Simulation summary

r²SCAN+rVV10 run on cubic C(100)/cubic Si(100) interface, coincidence cell 4 finished: work per unit area to separate the interface into two free surfaces = 4.55 J/m², shortest interatomic distance across the interface = 1.86 Å